r²SCAN+rVV10 predicts that a substrate-free HfO2 film with a thickness of 8 cation layers, cut parallel to the (101) plane of the polar Pca21 crystal (polar direction [001], 1×2 periodicity, adsorbed F⁻ (positive face) and F substituting for lattice O (negative face), each at 3 per 73 Å² cell) (remark: not checked against measurements; includes the effect of the field from its faces' net charge) has an excess energy normalised to surface area, averaged over both sides, taking the crystal and free HF and H2O at 0 K as zero of 1.142 J/m², a relative energy (references: monoclinic P21/c bulk, free HF and free H2O, 0 K) of 369.1 meV per cation and a surface charge-pair formation energy E_f with respect to the clean film (per pair, HF in, H2O out, favorable if negative) of -3.718 eV.

PBEsol on rescaled r²SCAN geometries gives a free-standing 1.13 nm thick (110) film of CoSi2 in Fm-3m (6 atomic layers, with 5 O atoms/nm² adsorbed in an ordered layer on the top face, 300 K, current along [1-10]) (remark: not checked against measurements) a width-normalized ballistic conductance of 8.85 G₀/nm, a Sharvin conductance per unit cross section G_Sh/A of 0.609 ×10¹⁵ S/m², a ballistic conductance per area normalized to the bulk value of 0.757, a σ/σ_bulk (same constant τ) of 0.495 and a G_bal/G_bal,clean along the same crystal direction of 0.922.

PBEsol on rescaled r²SCAN geometries gives H interstitial migration in Ti-Al compound TiAl3 in I4/mmm, No. 139 (remark: not checked against measurements) a classical (001) in-plane migration barrier (no ZPE) of 0.47 eV and an energy barrier to diffusion parallel to the (001) plane with zero-point vibrational energy from r2SCAN of 0.48 eV.

HSE06 on r²SCAN+rVV10 geometries predicts that ZrO2 (polar orthorhombic Pca2₁) doped with Y on 6.25% of the cation sublattice and charge-balanced by vacancies on 1.56% of O sites ((001) layer under equibiaxial strain of -2%, one Zr30Y2O63 special quasi-random cell, domain-wall-free switching with interchange of spacer and polar sublayers) (remark: not checked against measurements) has a ferroelectric switching energy barrier of 34.5 meV per formula unit.

HSE06 hybrid DFT gives RhAs (rhodium arsenide) in Pnma, No. 62 (crystal structure from r2SCAN, cell edges b, a, c in order of increasing length) a Sharvin conductance per unit area through the (001) plane of 0.406 ×10¹⁵ S/m², a Sharvin conductance per unit area through the (100) plane of 0.265 ×10¹⁵ S/m², a Sharvin conductance per unit area through the (010) plane of 0.361 ×10¹⁵ S/m², a Sharvin conductance per unit area through the (110) plane of 0.345 ×10¹⁵ S/m², a Sharvin conductance per unit area through the (101) plane of 0.345 ×10¹⁵ S/m² and a Sharvin conductance per unit area through the (011) plane of 0.385 ×10¹⁵ S/m².

r2SCAN meta-GGA predicts that the Cr interstitial (Cr_i) in wurtzite AlN in P63mc, No. 186 (in the most stable geometry along its diffusion pathway) (remark: not checked against measurements) has a relaxation volume in charge state 0 of 8.3 Å^3.

r2SCAN meta-GGA gives an O atom (bonded to 3 In; 2.85 Å from the defect) at an O vacancy holding two H (charge +2; as one H on metal and a hydroxyl; the missing O was bonded to 1 In and 2 Ga; nearest metals Ga at 1.7 Å, Ga at 2.2 Å, In at 2.4 Å, In at 3.2 Å and Ga at 3.4 Å) in amorphous InGaO_x (In/Ga = 3/1) (remark: such values missed their lab check; a learned potential made the glass; includes a lasting rearrangement of the glass) an oxygen-17 quadrupolar coupling C_Q of 5.43 MHz and a η (EFG) of 0.20.

HISS + transition-state theory with a kT/h prefactor predicts that an O dangling bond (backed by one Si) near the interface of SiO2 on Si0.75Ge0.25(001) strained to Si (5.3 Å into the amorphous SiO2 from interface 1, total charge 0, reaction: O-H → bare O + H on a nearby anion) (remark: one path at one site in one model; not checked against measurements) has a log10(k_f/s⁻¹) with zero-point energy correction at 125 °C of -25.0, a log10(k_f/s⁻¹) with zero-point energy correction at 400 °C of -9.3, a zero-point-corrected log10 of the reverse reaction rate in s⁻¹ at 125 °C of 7.6 and a zero-point-corrected log10 of the reverse reaction rate in s⁻¹ at 400 °C of 10.0.

optB88-vdW//rev-vdW-DF2 predicts that the reaction Ru(EtCp)(dmpd)* → Ru(cyclo[C(CHCH3)CHCHCHCH])(dmpd)* + H* on Ru(0001) precovered with 7.5 O per nm² (1.59 nm² cell, dmpd: 2,4-dimethylpentadienyl) (remark: the same calculation in rev-vdW-DF2 missed its lab check on clean surfaces' barriers; the barrier may be too high, as the path starts above the reactants' lowest state; any barrier to entering the layer is left out) has an energy of the activated complex relative to the reactant in the gas phase of -0.72 eV.

transition-state theory on rev-vdW-DF2//r²SCAN+rVV10 gives MoOF4 adsorbed on a full inhibitor layer of aniline (bound by aniline → C6H6N* + ½ H2; 2.0 per nm²) on clean (110) surface of tungsten (surface cell area 1.48 nm²) (remark: not checked against measurements; with estimated vibrations) an activation energy for molecular desorption from the Arrhenius equation at 400 °C of 3.84 eV, a log10 k_des (k_des in s⁻¹) for desorption of the intact molecule at 250 °C of -18.5, a log10 k_des (k_des in s⁻¹) for desorption of the intact molecule at 400 °C of -10.2 and a log10 k_des (k_des in s⁻¹) for desorption of the intact molecule at 550 °C of -5.0.

ωB97X-D3(BJ) predicts that gaseous SnH2Br2⁺ (doublet, cation of: dibromodihydridotin) has a zero-point energy of 0.426 eV, a harmonic wavenumber of the lowest-frequency vibration of 138 1/cm and an ω_max (harmonic) of 2114 1/cm.

r2SCAN meta-GGA predicts that a substitutional nitrogen impurity (N_O) in an amorphous oxide of In and Ga in the atomic ratio 1:2 (on a fourfold O site with Ga (1.89, 2.10 Å) and In (2.21, 2.24 Å) neighbors in the pristine host, Fermi energy at the conduction band edge, with respect to ½N2 and ½O2) (remark: a learned potential made the glass; not checked against measurements, and a related check on crystals missed; a single hole may be bound too weakly; one site in one model) has an energy of formation for charge state 0 of 4.55 eV.